First-principles data

1. K2LaBiTe4 in P2/m: r2SCAN meta-GGA CBM effective mass 0.31 m0
2. SbF3 in Ama2: r2SCAN+D4 CBM effective mass 1.55 m0
3. wurtzite MnO: r2SCAN meta-GGA CBM effective mass 0.39 m0
4. YO(OH) in Pm: r2SCAN+rVV10 CBM effective mass 0.50 m0
5. CsCuZn$_{2}$Se$_{3}$ in Ama2, No. 40: r2SCAN meta-GGA CBM effective mass 0.13 m0